Q: What does MACE-MPA-0 (machine-learned potential) give for hexagonal LaNi₂Zn (P6₃/mmc) (-1.5% biaxial strain in the (10-10) plane)?
A: The energy relative to the unstrained cell is 3.291 meV/atom and the mean in-plane stress, positive in tension is -2.156 GPa.

Q: What does MACE-MPA-0 (machine-learned potential) give for trigonal La₃O₆Y (P3m1) (-3% uniaxial strain along [1-100], other dimensions held)?
A: The energy relative to the unstrained cell is 8.687 meV/atom and the uniaxial stress, positive in tension is -6.035 GPa.

Q: What does DFT (PBE) give for Ba2ZrTiO6 (P4/mmm) (+1% biaxial strain in the (110) plane)?
A: The energy relative to the unstrained cell is 2.534 meV/atom and the mean in-plane stress, positive in tension is 3.048 GPa.

Task: estimate the DFT-LDA result for orthorhombic ordered Sn₀.₅Ge₀.₅O₂ (Cmmm) (+1% uniaxial strain along [001]).
Answer: energy relative to the unstrained cell 1.061 meV/atom and uniaxial stress, positive in tension 3.371 GPa

Q: What does PET-OMAD-S (machine-learned potential) give for B2 LaMg (Pm3̄m) (-3% biaxial strain in the (001) plane)?
A: The energy relative to the unstrained cell is -1.139 meV/atom and the mean in-plane stress, positive in tension is 0.076 GPa.

Task: estimate the r2SCAN meta-GGA result for LiCo2GaO4 (C2/m) (+1% biaxial strain in the (001) plane).
Answer: energy relative to the unstrained cell 1.711 meV/atom and mean in-plane stress, positive in tension 2.658 GPa

Q: What does PBE+D3(BJ) give for rhombohedral GaInSSe (R3m) (-1.6% biaxial strain in the (0001) plane)?
A: The energy relative to the unstrained cell is 4.370 meV/atom and the mean in-plane stress, positive in tension is -1.702 GPa.

Task: estimate the DFT (PBE) result for orthorhombic ordered Hf₀.₂₅Zr₀.₇₅O₂ (Amm2) (-1.5% biaxial strain in the (001) plane).
Answer: energy relative to the unstrained cell 9.297 meV/atom and mean in-plane stress, positive in tension -8.435 GPa

Task: estimate the DFT (PBEsol) result for monoclinic Bi₄IO₄P (C2/m) (+1.5% biaxial strain in the (001) plane, other dimensions held).
Answer: energy relative to the unstrained cell 4.072 meV/atom and mean in-plane stress, positive in tension 2.440 GPa

Task: estimate the DFT (PBEsol) result for K4ZnP2 (R-3m) (+4.5% biaxial strain in the (0001) plane).
Answer: energy relative to the unstrained cell 15.52 meV/atom and mean in-plane stress, positive in tension 1.523 GPa

Task: estimate the rigid-ion Morse (force field) result for tetragonal ordered Sn₀.₅Si₀.₅O₂ (P4̄2₁m) (+0.75% biaxial strain in the (001) plane).
Answer: energy relative to the unstrained cell 1.550 meV/atom and mean in-plane stress, positive in tension 3.218 GPa

Q: What does revPBE give for hexagonal La2O3 (P-3m1) (+3% biaxial strain in the (0001) plane)?
A: The energy relative to the unstrained cell is 18.43 meV/atom and the mean in-plane stress, positive in tension is 5.523 GPa.